{"formula": "Ga2BiSb", "sg": "P-4m2", "case": "P-4m2 order with 33% unlike pairs", "xc": "MS1", "remark": "doubtful: it includes the strain energy of another functional's geometry", "total energy with respect to the P-4m2 configuration with 17% unlike-atom pairs [meV atom⁻¹]": 0.689}